Calculated properties

| formula | space group | case | functional | result |
|---|---|---|---|---|
| MgCr₂F₁₂ | P1̄, no. 2 | - | r²SCAN+rVV10 | energy of formation -2.73 eV/atom |
| PbAl₂O₄ (lead aluminate) | Ama2, no. 40 | (100) surface plane | DFT (r2SCAN) | surface energy 1.06 J/m2 |
| Zn₁₆GaAl₁₅O₁₆N₁₆ | Cm, no. 8 | - | r²SCANh | theoretical band gap with spin-orbit coupling 3.26 eV; density 4.72 g/cm³; energy above competing phases 5 meV/atom |
| Ba4SnS5 | R-3m | - | r²SCAN+rVV10 | bulk modulus 49 GPa |